Simulation summary

WMo₂Ge₃Si₃ (space group Cm), Nb incorporated on the Mo sublattice (next to 6 Ge and 4 Si), substituted fraction x = 1/6 / SevenNet-0 (machine-learned potential) / energy of substitution: 0.10 eV
SbS (space group P-3m1), As substituting for Sb (site 2 of 3), 1 in 24 / OFR2 (remark: doubtful: it includes the strain energy of another functional's geometry) / energy of substitution: 0.32 eV